When hcp Ag (+1.5% biaxial strain in the (11-20) plane) is calculated with EAM (force field), the energy relative to the unstrained cell is 3.532 meV/atom and the mean in-plane stress, positive in tension is 2.191 GPa. When orthorhombic InSc4N5 (Immm) (+3% biaxial strain in the (001) plane) is calculated with r²SCAN, the energy relative to the unstrained cell is 28.18 meV/atom and the mean in-plane stress, positive in tension is 12.66 GPa. When vacancy-ordered double perovskite SnRb2Cl6 (+3% uniaxial strain along [110]) is calculated with GGA-PBEsol, the energy relative to the unstrained cell is 1.237 meV/atom and the uniaxial stress, positive in tension is 0.430 GPa. We ran MACE-MPA-0 (machine-learned potential) on monoclinic NiPtGe2 (P2_1/m) (+1.5% biaxial strain in the (001) plane, other dimensions held) and found that its energy relative to the unstrained cell is 6.283 meV/atom and its mean in-plane stress, positive in tension is 4.178 GPa. We ran GGA-PBE on tetragonal Ru4NbTa3 (I4/mmm) (+2.4% uniaxial strain along [001]) (remark: doubtful) and found that its energy relative to the unstrained cell is 5.482 meV/atom. We ran PET-OMat-S (machine-learned potential) on tetragonal MoRe2O9 (P4/mmm) (+4.5% biaxial strain in the (110) plane) and found that its energy relative to the unstrained cell is 62.92 meV/atom and its mean in-plane stress, positive in tension is 13.12 GPa. We ran MACE-MPA-0 (machine-learned potential) on NiSb2 (Pnnm) (+2.4% biaxial strain in the (001) plane) and found that its energy relative to the unstrained cell is 9.432 meV/atom and its mean in-plane stress, positive in tension is 2.642 GPa. When hexagonal NiCoMo2P2 (P-62m) (+1.5% shear strain between [0001] and [1-100]) is calculated with SevenNet-0 (machine-learned potential), the energy relative to the unstrained cell is -1.143 meV/atom and the shear stress is 0.558 GPa. We ran rigid-ion Morse (force field) on monoclinic Zn7MgO8 (Cm) (+1% uniaxial strain along [100]) and found that its energy relative to the unstrained cell is 0.349 meV/atom and its uniaxial stress, positive in tension is 0.988 GPa. We ran GGA-PBE on SnSi2 (Imm2) (+2.25% shear strain between [010] and [001]) and found that its energy relative to the unstrained cell is 2.129 meV/atom and its shear stress is 1.207 GPa. We ran EDIP (force field) on 14H-SiC (P3m1) (-1.5% biaxial strain in the (10-10) plane) and found that its energy relative to the unstrained cell is 7.290 meV/atom and its mean in-plane stress, positive in tension is -7.630 GPa. We ran Buckingham (force field) on cubic TiO2 (Fd-3m) (-0.8% uniaxial strain along [001]) and found that its energy relative to the unstrained cell is 0.076 meV/atom and its uniaxial stress, positive in tension is -0.118 GPa. When Sn2Ge5Si5 (P1) (+2.25% shear strain between [010] and [001]) is calculated with PET-OMAD-S (machine-learned potential), the energy relative to the unstrained cell is 0.909 meV/atom and the shear stress is 0.555 GPa. When a sheet of TaWS2Se2 (+1% biaxial strain in its plane) is calculated with SevenNet-0 (machine-learned potential), the energy relative to the unstrained cell is 2.439 meV/atom and the mean in-plane stress, positive in tension is 1.188 N/m. When alpha-Ga2O3 (R-3c) (+4.5% shear strain between [0001] and [1-100]) is calculated with GGA-PBEsol, the energy relative to the unstrained cell is 4.921 meV/atom and the shear stress is 3.555 GPa. When orthorhombic NbScSi2 (Pmn2_1) (-1.2% biaxial strain in the (010) plane) is calculated with GGA-PBEsol, the energy relative to the unstrained cell is 4.362 meV/atom and the mean in-plane stress, positive in tension is -3.489 GPa. When antifluorite Be2C (-1.5% uniaxial strain along [111]) is calculated with PET-OMAD-S (machine-learned potential), the energy relative to the unstrained cell is 2.126 meV/atom and the uniaxial stress, positive in tension is -6.910 GPa. We ran PBEsol+D3(BJ) on MgZn3Se4 (P3m1) (+3% biaxial strain in the (0001) plane) and found that its energy relative to the unstrained cell is 13.49 meV/atom and its mean in-plane stress, positive in tension is 2.995 GPa. We ran SevenNet-0 (machine-learned potential) on orthorhombic SnTi2Ba3O9 (Cmmm) (+0.75% biaxial strain in the (010) plane) and found that its energy relative to the unstrained cell is 1.491 meV/atom and its mean in-plane stress, positive in tension is 2.306 GPa. When hexagonal Ti2TaC2Si (P-6m2) (+0.8% uniaxial strain along [11-20]) is calculated with SevenNet-0 (machine-learned potential), the energy relative to the unstrained cell is 0.536 meV/atom and the uniaxial stress, positive in tension is 1.725 GPa. When hexagonal NiIrCo2As2 (P-62m) (+1% biaxial strain in the (0001) plane) is calculated with MACE-MPA-0 (machine-learned potential) (remark: doubtful: it relaxed to a cell whose proportions differ from the given one's by over 8%), the energy relative to the unstrained cell is 1.678 meV/atom and the mean in-plane stress, positive in tension is 1.947 GPa. When monoclinic Nb3TaP4 (C2) (+2.25% uniaxial strain along [100], other dimensions held) is calculated with r²SCAN, the energy relative to the unstrained cell is 10.25 meV/atom and the uniaxial stress, positive in tension is 9.174 GPa. When monoclinic MgSr2B2O6 (C2/m) (-1.5% biaxial strain in the (010) plane) is calculated with MACE-MPA-0 (machine-learned potential), the energy relative to the unstrained cell is 3.540 meV/atom and the mean in-plane stress, positive in tension is -3.344 GPa. When SrPbTi2O6 (Pmm2) (+1.6% biaxial strain in the (100) plane) is calculated with MACE-MPA-0 (machine-learned potential), the energy relative to the unstrained cell is 2.778 meV/atom and the mean in-plane stress, positive in tension is 2.008 GPa.